DFT results

formula & space group & system & theory & remark & result \\
\hline
GaAlAs2 in the P-4m2 structure with 12.5% Si occupancy of the Al sublattice (1.4×10²¹ cm⁻³) & - & ordered alloy, periodic array of neutral dopants, at the undoped r2SCAN lattice, no spin-orbit coupling & HSE06 on r²SCAN geometries & this method missed its lab check; the sampled k-points may miss some valleys & rise of the absorption edge (undoped host with as many electrons in jellium) 0.457 eV; optical effective mass (undoped host with as many electrons in jellium) 0.354 m_e; unscreened plasma energy (undoped host with as many electrons in jellium) 2.31 eV \\
splitting of surface-bound CH2CHCH2 into surface-bound CH2CHCH and H on the Al/Rh-terminated (110) face of RhAl already carrying 4.0 Al(CH3) adsorbates per square nanometer & - & 1.01 nm² cell & rev-vdW-DF2 & not checked against measurements & reaction energy (each species adsorbed separately) 0.56 eV \\
gas-phase reaction WBr5 + H2O2 → W(OOH)Br4 + HBr & - & - & ωB97X-D3(BJ) & - & W-Br distance (reacting bond in the first reactant) 2.39 Å; W-Br Mayer bond order (reacting bond in the first reactant) 1.20; Hirshfeld charge on the W in the first reactant 0.39 e; H-O distance (reacting bond in the second reactant) 0.97 Å; H-O Mayer bond order (reacting bond in the second reactant) 0.98 \\
the reaction Co(Me-amd)* + H* → Co* + HMe-amd* on Co/Si-terminated CoSi2(110) & - & HMe-amd: N,N'-dimethylacetamidine, Me-amd: N,N'-dimethylacetamidinate & rev-vdW-DF2 & this method puts whole depositions too far uphill & reaction energy (each species adsorbed separately) -0.23 eV \\
bixbyite scandia & - & Al replacing Sc, on the 8a site with 6 O neighbours at a mean 2.12 Å & r²SCAN with HSE06 band edges & - & highest stable charge 2 e \\
cubic Y2O3 & Ia-3 & F on O's site next to Ge on Y's site, in its lowest form at each charge & r2SCAN & not checked against measurements & relaxation volume (charge 0) 4.8 Å³; slope of the formation energy with tensile biaxial strain in the (001) plane (charge 0, minimum over orientations) -53 meV/%; slope of the formation energy with tensile biaxial strain in the (001) plane (charge 0, maximum over orientations) -28 meV/%; slope of the formation energy with tensile strain under uniaxial stress along [110] (charge 0, minimum over orientations) -39 meV/%; slope of the formation energy with tensile strain under uniaxial stress along [110] (charge 0, maximum over orientations) -1 meV/% \\
wurtzite-phase Zn0.67Mg0.33O (0001) layer between two grounded C-terminated TaC (111) contacts & - & 8 cation planes thick, ordered alloy with zigzag chains of the rarer cation, rock-salt TaC strained to fit the film, abrupt single-domain model & RPBE on r²SCAN+rVV10 geometries & the same calculation in HSE06 missed its lab check; a band edge is near the Fermi level in r2SCAN+rVV10, so carriers may spill into the film & electron barrier (interface that the polarization points away from) -0.88 eV; electron barrier (interface that the polarization points toward) 0.93 eV; hole barrier (interface that the polarization points away from) 2.69 eV; hole barrier (interface that the polarization points toward) 0.88 eV \\
nonpolar layered hexagonal Al0.75Sc0.25N with its layers held flat and titanium substituting for 8.33% of the cations and carbon for 8.33% of the anions & - & stress-free, one quasi-random Al32Sc12Ti4C4N44 cell & LDA & not checked against measurements & energy relative to the wurtzite phase 42.9 meV per formula unit \\